{"formula": "Sr3Al2Si2", "sg": "Immm, no. 71", "case": "(010) surface plane, thickness t = 7.1 Å", "xc": "hybrid DFT (HSE06)", "work function [eV]": 3.33}
{"formula": "TiCoGa2", "sg": "Cmcm", "case": "(001) surface, 12.3 Å film", "xc": "DFT (r2SCAN)", "work function [eV]": 4.41}